DFT results

SevenNet-0 (machine-learned potential) predicts that boron replacing silicon (site 2 of 2) in GeSi₅N₈ in I4̄ (1 of 10 replaced) has a substitutional energy of 2.22 eV.

PBEsol gives chlorine replacing sulfur in cubic ZnS (1 of 16 replaced) (remark: doubtful) a substitutional energy of 1.74 eV.

SevenNet-l3i5 (machine-learned potential) gives titanium replacing hafnium in HfZrN₂ in P3̄m1 (1 of 8 replaced) a substitutional energy of 0.53 eV.

PBEsol gives antimony replacing lead in Li₆PtPb₂ in P6̄2m (1 of 6 replaced) (remark: doubtful) a substitutional energy of -0.76 eV.

PET-OMat-S (machine-learned potential) predicts that mercury replacing cadmium in cubic perovskite CsCdF₃ (1 of 8 replaced) has a substitutional energy of 2.35 eV.

MACE-MPA-0 (machine-learned potential) predicts that Si substituting for N (next to 3 Al and 3 Y) in YInAlN3 in P3m1 (1 in 12) has a substitutional energy of 3.65 eV.

PBE+D3(BJ) gives germanium replacing aluminum (site 4 of 4) in Al₄TeSe₂S in P3m1 (biaxially strained by +0.75% in the ordered crystal's own (0001) plane, 1 out of 16) a substitutional energy of 1.61 eV.

PBE+D3(BJ) gives arsenic replacing selenium (site 4 of 4) in TaSSe in P3m1 (1 of 12 replaced) a substitutional energy of 1.62 eV.

PBE predicts that Cl substituting for O (site 4 of 4) in Mg4Zn3O7 in C2/m (1 in 21) has a substitutional energy of 4.64 eV.

r2SCAN predicts that indium replacing tin in AgCu₂Sn in Pmn2₁ (1 of 8 replaced) has a substitutional energy of -0.25 eV.

PBE+D3(BJ) predicts that boron replacing carbon (site 4 of 4) in Si₂C₃ in I4̄m2 (1 of 30 replaced) (remark: doubtful: it includes the strain energy of another functional's geometry) has a substitutional energy of 2.53 eV.

r2SCAN gives bismuth replacing tellurium in HfZrSe₃Te in P3m1 (1 of 4 replaced) (remark: doubtful: it includes the strain energy of another functional's geometry) a substitutional energy of 1.78 eV.